Crystal, Space group, Functional, Result
NaTlZn2Br6, C2/c, r2SCAN+rVV10, Vzz(Zn) 2.67 ×10²¹ V/m²; EFG asymmetry parameter η at the Zn site 0.89; unsigned quadrupole coupling constant (QCC) of Zn 7.88 MHz; max. NQR freq. (Zn) 2.12 MHz
MgCrSnCl6, "Cc, no. 9", r2SCAN+U+rVV10, Vzz(Mg) 0.60 ×10²¹ V/m²; EFG asymmetry parameter η at the Mg site 0.19; unsigned quadrupole coupling constant (QCC) of Mg 2.91 MHz; max. NQR freq. (Mg) 0.866 MHz; Vzz(Cr) -7.15 ×10²¹ V/m²; EFG asymmetry parameter η at the Cr site 0.19
Sr5Sb2OS, "P4/mmm, no. 123", r2SCAN+rVV10, Vzz(Sb) 0.58 ×10²¹ V/m²; EFG asymmetry parameter η at the Sb site 0.00; unsigned quadrupole coupling constant (QCC) of Sb 7.68 MHz; max. NQR freq. (Sb) 2.30 MHz; Vzz(O) 4.75 ×10²¹ V/m²; EFG asymmetry parameter η at the O site 0.00
TlCrWO6, "P312, no. 149", r2SCAN+U, Vzz(W) 10.2 ×10²¹ V/m²; EFG asymmetry parameter η at the W site 0.00; Vzz(O) 5.34 ×10²¹ V/m²; EFG asymmetry parameter η at the O site 0.86; unsigned quadrupole coupling constant (QCC) of O 3.31 MHz; max. NQR freq. (O) 0.894 MHz
Na2CoCl4, Pnma, r2SCAN+U, Vzz(Co) 0.50 ×10²¹ V/m²; EFG asymmetry parameter η at the Co site 0.69; unsigned quadrupole coupling constant (QCC) of Co 5.13 MHz; max. NQR freq. (Co) 1.04 MHz
W2MnFe3, "P6_3/mmc, no. 194", DFT-r2SCAN, Vzz(W) -6.49 ×10²¹ V/m²; EFG asymmetry parameter η at the W site 0.00; Vzz(Mn) -1.54 ×10²¹ V/m²; EFG asymmetry parameter η at the Mn site 0.00; unsigned quadrupole coupling constant (QCC) of Mn 12.3 MHz; max. NQR freq. (Mn) 3.69 MHz
ZrCu7Ga5, Imm2, DFT-r2SCAN, Vzz(Zr) -1.25 ×10²¹ V/m²; EFG asymmetry parameter η at the Zr site 0.36; unsigned quadrupole coupling constant (QCC) of Zr 5.33 MHz; max. NQR freq. (Zr) 1.56 MHz
Sc2InSe, R3m, DFT-r2SCAN, Vzz(In) -24.1 ×10²¹ V/m²; EFG asymmetry parameter η at the In site 0.00; unsigned quadrupole coupling constant (QCC) of In 449 MHz; max. NQR freq. (In) 74.9 MHz; Vzz(Se) 2.95 ×10²¹ V/m²; EFG asymmetry parameter η at the Se site 0.00